formula, symmetry, case, theory, theoretical smallest direct gap [eV]
Ag₂GeTe₃, No. 36, -, HSE06, 0.725
MgSn7O8, Amm2, "sheet, 2 layers", sX-LDA, 1.923